Computed values

Task: estimate the PBE, unrelaxed result for CrVBr4 (C2/c).
Answer: average altermagnetic spin-splitting energy at the PBE level 0.029 eV, PBE maximum altermagnetic splitting ΔE_max 0.15 eV and maximum site-resolved magnetic moment calculated with PBE 3.50 Bohr magnetons